bare Cu(111) slab, inhibitor layer of 3-hexyne (bound by hexyne → C6H9* + ½ H2), lateral cell area: 1.48 nm² by rev-vdW-DF2//r2SCAN+rVV10 (remark: r2SCAN+rVV10 missed its lab check on layers' densities and losses) => differential reaction energy per molecule between coverages of 0 and 0.7 nm⁻² -0.55 eV, differential reaction energy per molecule between coverages of 0.7 and 1.3 nm⁻² -0.44 eV, differential reaction energy per molecule between coverages of 1.3 and 2 nm⁻² -0.48 eV, differential reaction energy per molecule between coverages of 2 and 2.7 nm⁻² -0.19 eV, differential reaction energy per molecule between coverages of 2.7 and 3.4 nm⁻² 0.34 eV